Computed values

La+W co-substituted Hf₀.₅Zr₀.₅O₂ with the tetragonal P42/nmc structure (cation-site fractions: 6.25% La, 3.12% W), fully relaxed Zr₁₅Hf₁₄La₂WO₆₄ supercell, one special quasi-random structure by r2SCAN+rVV10 → average Bader charge of La 2.16 e, average Bader charge of Hf 2.73 e, average Bader charge of Zr 2.70 e, average Bader charge of W 3.09 e, average Bader charge of O -1.35 e